Q: What does SevenNet-0 (machine-learned potential) give for CaMgNi4 (space group F-43m)?
A: The atomic volume is 14 Å³ per atom.

Task: estimate the r²SCAN result for InGaAl3P5 (space group R3m) (+3.6% biaxial strain in the (0001) plane).
Answer: calculated electronic band gap 1.4 eV

Task: estimate the GGA-PBEsol result for Sn3S (space group Pmm2).
Answer: R at 589 nm 60.91 %, refractive index at a wavelength of 589 nm 3.198, optical constant k at λ = 589 nm 3.886, refractive index at a wavelength of 193 nm 0.867 and optical constant k at λ = 193 nm 2.125

Q: What does AM05 give for Mg2Hg3ZnS6 (space group P3m1) (at 0.5 GPa)?
A: The directional harmonic mean hole mass ⟨1/mh*⟩⁻¹ is 0.341 m_e.

Task: estimate the PET-OMat-S (machine-learned potential) result for NiBa2N2 (space group I4/mmm).
Answer: formation energy per atom -0.4 eV/atom

Task: estimate the r²SCAN result for CuPd2Mo (space group Fmmm).
Answer: density 10.94 g/cm³, mean NN distance 2.685 angstrom, unit-cell parameter a 5.370 angstrom, lattice parameter b 5.372 angstrom, lattice parameter c 7.834 angstrom and average distance from the Mo site to its 12 nearest neighbors 2.714 angstrom

Q: What does r²SCAN give for Al2PdF5 (space group P4/mmm)?
A: The DOS within ~0.2 eV of EF is 0.072 states/eV per atom.

Q: What does HSE12s give for CoCaGe (space group P4/nmm) (pressure: 9 GPa)?
A: The atomic volume is 17 Å³ per atom.

Task: estimate the PET-OMat-S (machine-learned potential) result for Al3ReTi2Sc2 (space group I-4m2).
Answer: Voigt–Reuss–Hill shear modulus 49.02 GPa, Young's modulus E in the Hill approximation 128.4 GPa, elastic tensor component C11 222.5 GPa, elastic tensor component C12 23.00 GPa, elastic tensor component C13 96.89 GPa and elastic tensor component C33 137.2 GPa

Task: estimate the HSE result for TiLa2SrO6 (space group R-3) (using the SrLa2SnO6 cell parameters).
Answer: calculated electronic band gap 4.6 eV

Task: estimate the r²SCAN result for Ni2Ba3O6 (space group I4/mmm) ((100) biaxial strain, ε = -1.6%).
Answer: atomic volume 15 Å³ per atom

Q: What does r²SCAN give for Mo2Sr2CP2 (space group C2/m)?
A: The atomic volume is 20 Å³ per atom.